Computed values

BEEF-vdW on rescaled rev-vdW-DF2 geometries run on Mo in place of one Ru atom 2.1 Å below the Al/Ru-terminated RuAl(110) surface (remark: the same calculation in rev-vdW-DF2 missed its lab check on pure metals) finished: substitution energy (Mo taken from solid Mo, Ru returned to solid Ru) = 0.34 eV, segregation energy (from the like site 4.2 Å deep, negative if this site is favored) = -0.78 eV
RPBE on rescaled rev-vdW-DF2 geometries run on Ga in place of one Si atom 0.7 Å below the Si/Ti-terminated TiSi(210) surface, axes b < c < a (remark: the same calculation in rev-vdW-DF2 missed its lab check on pure metals) finished: substitution energy (Ga taken from gaseous GaH3 minus 3/2 H2, Si returned to solid Si) = -0.53 eV, segregation energy (from the like site 5.0 Å deep, negative if this site is favored) = -0.03 eV
rev-vdW-DF2 run on hexagonal MoSi₂(10-11) surface (Si-terminated) containing one S-on-Mo point defect at a depth of 1.7 Å, S relaxes off the site (remark: this method missed its lab check on pure metals; metastable, as the impurity lies lower away from the site) finished: substitution energy (S taken from gaseous H2S minus H2, Mo returned to solid Mo) = 1.15 eV, segregation energy (from the like site 4.6 Å deep, negative if this site is favored) = -2.55 eV
RPBE on rescaled rev-vdW-DF2 geometries run on substitutional P impurity at a lattice site 0.3 Å beneath the (10-11) surface of Ru (remark: the same calculation in rev-vdW-DF2 missed its lab check on pure metals) finished: substitution energy (P taken from gaseous PH3 minus 3/2 H2, Ru returned to solid Ru) = -1.17 eV, segregation energy (from the like site 4.4 Å deep, negative if this site is favored) = -1.82 eV